DFT results

1. Pd2Cu4Sn (P4/nmm): r2SCAN meta-GGA density 9.76 g/cm³, energy above competing phases 92 meV/atom, cohesive energy 4.00 eV/atom, states at Fermi level 0.30 per eV per atom
2. Ga2B3P5O20 (P1, no. 1): G₀W₀@r2SCAN, before the exciton calculated band gap by G0W0, before the exciton 9.49 eV
3. Ba3PdPt5 (P-3m1, no. 164): r2SCAN meta-GGA energy of formation -0.83 eV/atom
4. trigonal cesium nonachlorodibismuthate (P-3m1, no. 164): r2SCAN meta-GGA density 3.88 g/cm³, energy above competing phases -10 meV/atom, cohesive energy 3.03 eV/atom; vs lab value: Cs3Bi2Cl9 (Pnma): density 3.848 g/cm³ (298 K)
5. HfTaO3(BO3) (R3, no. 146): DFT (PBE) energy of formation -2.82 eV/atom
6. WMo2Co3P3 (Amm2, no. 38): r2SCAN meta-GGA energy of formation -0.49 eV/atom
7. Ba5Te3F4 (P4/mmm, no. 123): r2SCAN meta-GGA net moment 0.00 μB/atom
8. ReIr4Be4Si (R3m, no. 160): r2SCAN meta-GGA volume 11.3 Å³/atom
9. SrCrF4 (I4/mcm, no. 140): r2SCAN meta-GGA energy of formation -3.50 eV/atom
10. MnCu4P2 (P4_2/mnm, no. 136): r2SCAN+rVV10 largest atomic moment 4.11 μB, magnetisation 0.00 T, size of the spin polarisation at Fermi level 0.0 %, lead of parallel spins over the best other order -19 meV per magnetic atom
11. Rb3MgPd2F9 (P4/mmm, no. 123): r2SCAN meta-GGA density 4.86 g/cm³, energy above competing phases 13 meV/atom, cohesive energy 3.93 eV/atom
12. TlTi2SbO6 (R3, no. 146): r2SCAN+rVV10 volume 15.7 Å³/atom
13. barium titanate (P-3m1, no. 164): r2SCAN meta-GGA density 5.81 g/cm³, cohesive energy 6.42 eV/atom; vs lab value: BaTiO3 (phase not stated): density 5.9 g/cm³ (described as isotropic)
14. Na2CrSiSe4 (Pc, no. 7): DFT (PBE) largest atomic moment 3.28 μB, magnetisation 0.00 T, lead of parallel spins over the best other order -11 meV per magnetic atom
15. scandium oxyiodide (Pmmn, no. 59): r2SCAN meta-GGA volume 23.9 Å³/atom
16. Mn2Rh4PtAlB2 (P4/mbm, no. 127): r2SCAN meta-GGA energy above competing phases 43 meV/atom, states at Fermi level 0.20 per eV per atom